PBEsol gives D019 WIr3 a smallest principal value of the phonon-limited resistivity tensor at 300 K of 14.14 μΩ-cm, a ratio of the resistivity along the least conductive direction to that along the most conductive of 1.22, an electron-phonon resistivity at 77 K in the Ziman approximation of 2.27 μΩ-cm, a phonon-limited TCR at 300 K of 0.36 % per K, a τ_Drude(300 K) of 11.8 fs and an unscreened plasma energy ħω_p calculated with the PBEsol functional of 5.08 eV.